DFT results

At the vdW-DF-C09 level, a Pt_Ni center in hcp nickel (doped with 2.78% platinum) shows a density of states N(E) averaged over approximately E_F ± 0.4 eV of 1.647 states/eV per atom, a spin polarization near the Fermi level of -67.27 %, a total spin magnetic moment of the cell of 22.23 μ_B and a maximum local spin moment of 0.639 μ_B.

According to DFT (LDA), an ultrathin sheet of α-germanium(II) sulfide (1-layer-thick film) (remark: doubtful: it relaxed to a cell whose proportions differ from the given one's by over 8%) has a cleavage energy E_cl of 0.52 J/m².

At the MACE-MPA-0 (machine-learned potential) level, Ba₄SO₃ (#221) shows a formation energy of -2.31 eV per atom.

According to revTPSS, a N_Se center (site 3 of 4) in MgZnSe₂ (#8) (doped with 25% nitrogen) has a calculated largest energy gap near the Fermi level of 0.720 eV and a calculated highest occupied to lowest unoccupied eigenvalue gap of 0.000 eV.

According to DFT-PBE, the (112̄0) face of Cs₂PdC₂ (#164) (thickness t = 8.6 Å) has an average nearest-neighbour interatomic distance of 2.167 angstrom, a film thickness measured between the outermost atomic centers of 5.887 angstrom and a min. internuclear distance of 1.271 angstrom.

At the CHGNet 0.3.0 (machine-learned potential) level, Cu₂InGaW₄O₁₆ (#5) shows a bulk modulus K of 104 GPa.

At the DFT-PBEsol level, the (110) face of ScInAl₂N₄ (#74) (thickness t = 10.8 Å) shows an ionisation energy of 4.37 eV.

At the MACE-MPA-0 (machine-learned potential) level, YRe₂GeC (#63) shows a Debye temperature Θ_D from the average sound velocity of 267.5 K.